First-principles data

Task: estimate the RPBE//rev-vdW-DF2 result for Ni(CH3)Cl adsorbed on Al-terminated NiAl(100) (remark: the same calculation in rev-vdW-DF2 missed its lab check).
Answer: formation energy (against Ni(s), CH4(g), HCl(g) and H2(g)) -1.68 eV